β-Si3N4 in P63/m, C on Si's site next to interstitial H, charge -1, Cs symmetry, local vibrational mode: the 4th highest of 4 found about its light atoms, in a phonon gap / r2SCAN (remark: the defect has a further local mode, which wasn't calculated; may lie within the host's longitudinal optical band) / share of the mode's kinetic energy (on an N 1.48 Å from the defect's C): 0.22 / share of the mode's kinetic energy (on the defect's C): 0.16 / share of the mode's kinetic energy (on a nearby Si, the higher in share of 2 such): 0.12 / share of the mode's kinetic energy (on a nearby Si, the lower in share of 2 such): 0.11 / share of the mode's kinetic energy (on an N 1.54 Å from the defect's C): 0.05 / share of the mode's kinetic energy (on an N 1.55 Å from the defect's C): 0.05
indium gallium zinc oxide InGaZnO₄ in P2/m, No. 10, oxygen–aluminum defect pair (Oᵢ–Al(Ga)), Ga and Zn ordered in rows, charge +1, C1 but nearly Cs symmetry, local vibrational mode: the highest of 3, mainly a stretch of O-O / r2SCAN / share of the mode's kinetic energy (on an O 1.34 Å from the defect's O): 0.49 / share of the mode's kinetic energy (on the defect's O): 0.49
diamond cubic Si, chromium–carbon defect pair (Crᵢ–C(Si)), charge 0, Cs symmetry, local vibrational mode: the 2nd highest of 2 found about its light atoms / r2SCAN (remark: further local modes may be missing) / share of the mode's kinetic energy (on the defect's C): 0.77 / share of the mode's kinetic energy (on a Si 1.95 Å from the defect's C, the higher in share of 2 such): 0.11 / share of the mode's kinetic energy (on a Si 1.95 Å from the defect's C, the lower in share of 2 such): 0.10 / angle of the motion from a ⟨110⟩ direction (for the defect's C): 0 degrees
4H-SiC in P63mc, vanadium (V, which isn't a vacancy) on Si's site next to interstitial H, 4H polytype, charge 0, Cs symmetry, local vibrational mode: the highest of 3, mainly a stretch of C-H / r2SCAN / share of the mode's kinetic energy (on the defect's H): 0.94 / share of the mode's kinetic energy (on a C 1.11 Å from the defect's H): 0.07 / angle of the motion from the c axis (for the defect's H): 21 degrees
alpha-quartz SiO₂, substitutional carbon impurity at the silicon site, charge 0, C2 symmetry, local vibrational mode: the highest of 6, in a phonon gap / r2SCAN / share of the mode's kinetic energy (on the defect's C): 0.41 / share of the mode's kinetic energy (on a nearby O): 0.11 / share of the mode's kinetic energy (on an O 1.38 Å from the defect's C, the higher in share of 2 such): 0.08 / share of the mode's kinetic energy (on an O 1.38 Å from the defect's C, the lower in share of 2 such): 0.08 / angle of the motion from the c axis (for the defect's C): 61 degrees
α-Al₂O₃ in R3̄c, No. 167, hydrogen–vacancy defect pair (Hᵢ–V(O)), charge -3, C1 symmetry, local vibrational mode: the 3rd highest of 3, a bend or wag of H across its bonds to Al and Al / r2SCAN / share of the mode's kinetic energy (on the defect's H): 0.87 / angle of the motion from the c axis (for the defect's H): 89 degrees
m-HfO₂, hydrogen–niobium defect pair (Hᵢ–Nb(Hf)), charge 0, C1 symmetry, local vibrational mode: the highest of 3, mainly a stretch of Nb-H / r2SCAN / share of the mode's kinetic energy (on the defect's H): 0.99
wurtzite GaN in P6₃mc, No. 186, hydrogen–phosphorus defect pair (Hᵢ–P(N)), charge -1, Cs symmetry, local vibrational mode: the 2nd highest of 3 / r2SCAN / share of the mode's kinetic energy (on the defect's H): 0.95 / angle of the motion from the c axis (for the defect's H): 89 degrees
bixbyite In₂O₃ in Ia3̄, No. 206, zinc–nitrogen defect pair (Zn(In)–N(O)), charge +1, C1 symmetry, local vibrational mode: the only one, mainly a stretch of O-N / r2SCAN / share of the mode's kinetic energy (on the defect's N): 0.55 / share of the mode's kinetic energy (on an O 1.39 Å from the defect's N): 0.45 / angle of the motion from a ⟨110⟩ direction (for the defect's N): 6 degrees
zincblende GaAs in F4̄3m, No. 216, vacancy–boron defect pair (V(Ga)–B(Ga)), charge -3, Cs symmetry, local vibrational mode: the 2nd highest of 3 / r2SCAN / share of the mode's kinetic energy (on the defect's B): 0.94 / share of the mode's kinetic energy (on an As 2.16 Å from the defect's B): 0.02 / angle of the motion from a ⟨100⟩ direction (for the defect's B): 6 degrees
ordered Hf₀.₅Zr₀.₅O₂ in Pc, No. 7, hydrogen–strontium defect pair (Hᵢ–Sr(Hf)), polar orthorhombic phase, Hf and Zr in alternate (001) planes, charge -3, C1 symmetry, local vibrational mode: the 2nd highest of 3 / r2SCAN / share of the mode's kinetic energy (on the defect's H): 0.96
zincblende Si₀.₅Ge₀.₅, hydrogen–phosphorus defect pair (Hᵢ–P(Si)), an ordered alloy, charge 0, C3v symmetry, local vibrational mode: the highest of 2, mainly a stretch of P-H / r2SCAN (remark: may depend on the cell's size and k-points) / share of the mode's kinetic energy (on the defect's H): 0.98 / share of the mode's kinetic energy (on the defect's P): 0.02 / angle of the motion from a ⟨111⟩ direction (for the defect's H): 0 degrees